First-principles data

PET-MAD-S 1.6 (machine-learned potential) gives the (010) surface plane of Sr$_{2}$Ga$_{2}$Ge (space group C2/m, No. 12) (film thickness 8.4 Å) a surface energy γ of 0.77 J/m^2.
HISS predicts that the (010) surface plane of Sc$_{2}$CuSe (space group Cmcm, No. 63) (film thickness 10.5 Å) (remark: doubtful: it includes the strain energy of another functional's geometry) has a surface energy γ of 0.34 J/m^2.
r2SCAN+SOC predicts that the (110) surface plane of LiPdH (space group P4/mmm, No. 123) (film thickness 15.6 Å) (remark: doubtful: it includes the strain energy of another functional's geometry) has a surface energy γ of 0.99 J/m^2.
r²SCAN gives the (100) surface of IrIn (space group C2/m) (6.5 Å film) (remark: doubtful: the cells may differ in a second way, such as a distortion that only some of them made, so their differences needn't come from the stated change) a surface energy γ of 1.00 J/m^2.
DFT-LDA gives the (010) surface plane of ordered ZnSe$_{0.5}$Te$_{0.5}$ (space group Cm, No. 8) (film thickness 8.3 Å) (remark: doubtful: it includes the strain energy of another functional's geometry) a surface energy γ of 0.43 J/m^2.
r²SCAN gives the (10-11) surface plane of Rh$_{4}$Cu (space group R-3m, No. 166) (film thickness 4.6 Å) a surface energy γ of 2.43 J/m^2.
SevenNet-l3i5 (machine-learned potential) predicts that the (001) surface plane of YCo$_{4}$Sn$_{2}$Ge$_{4}$ (space group I-42m, No. 121) (film thickness 12.5 Å) has a surface energy γ of 0.77 J/m^2.
HSE12s gives the (110) surface plane of Ta$_{8}$Sn (space group I4/mmm, No. 139) (film thickness 13.9 Å) (remark: doubtful: it includes the strain energy of another functional's geometry) a surface energy γ of 3.13 J/m^2.
PET-OMat-S (machine-learned potential) predicts that the (110) surface plane of ScZr$_{4}$Cu (space group P4/mmm, No. 123) (film thickness 8.9 Å) has a surface energy γ of 1.34 J/m^2.
SevenNet-l3i5 (machine-learned potential) predicts that the (001) surface plane of Pt$_{2}$Cu (space group Cmcm, No. 63) (film thickness 9.7 Å) has a surface energy γ of 1.44 J/m^2.
WC gives the (010) surface plane of calcium metavanadate (space group C2/c, No. 15) (film thickness 9.8 Å) (remark: doubtful: it includes the strain energy of another functional's geometry) a surface energy γ of 0.50 J/m^2.
PET-OMAD-S (machine-learned potential) predicts that the (10-11) surface plane of La$_{2}$Pd$_{6}$Sn (space group P-3m1, No. 164) (film thickness 7.7 Å) has a surface energy γ of 1.16 J/m^2.
r²SCAN predicts that the (001) surface of BaTiS4 (space group C2/c) (8.3 Å film) has a surface energy γ of 0.31 J/m^2.
r²SCAN gives the (110) surface of MgY2Te4 (space group C2/m) (12.2 Å film) a surface energy γ of 0.51 J/m^2.
r²SCAN predicts that the (110) surface plane of TiNb$_{2}$C$_{2}$ (space group C2/c, No. 15) (film thickness 4.4 Å) has a surface energy γ of 2.98 J/m^2.
r²SCAN gives the (100) surface plane of Ba$_{2}$YO$_{3}$F (space group P4/nmm, No. 129) (film thickness 6.5 Å) a surface energy γ of 0.76 J/m^2.